DFT results

| Formula | Case | Functional | Remark | Be incorporation energy per Be (wurtzite BeO in, monoclinic HfO2 out) [eV per Be] | Dopant-induced change in the vacuum energy difference across the slab (surface with higher E_vac before doping minus the opposite surface) [eV] |
|---|---|---|---|---|---|
| Pca2_1 Hf0.5Zr0.5O2 (100) slab in vacuum (6 cation layers) | P along c, Hf and Zr in alternate planes, 1×2 periodicity, bare slab, doping 1 Be_Hf and 1 V_O per 51 Å², dopant sites in the first cation layer at the face with the lower vacuum level before doping | r2SCAN on r2SCAN+rVV10 geometries | not checked against measurements | 0.226 | 0.01 |